{"formula": "an As dangling bond (backed by one Al, one Ga and one In) near the interface of Al2O3 on As-terminated In0.5Ga0.5As(001)", "case": "1.1 Å into the In0.5Ga0.5As from interface 1, the upper As-terminated (001) face of In0.5Ga0.5As against Al2O3", "xc": "HISS", "remark": "one site in one model; the same calculation in HSE06 failed its lab check on Si and SiC", "transition level above valence band of In0.5Ga0.5As (+1/0) [eV]": 0.68, "transition level above valence band of In0.5Ga0.5As (0/-1) [eV]": 0.77}